First-principles data

DFT (r2SCAN) predicts that rock-salt LuTe (r²SCAN geometry) (remark: without dispersion, so weakly bound layers or chains may lie too far apart; the lattice has imaginary phonons at 295 K in one or more functionals) has an average carrier speed at the Fermi level of 8.80 ×10⁵ m/s.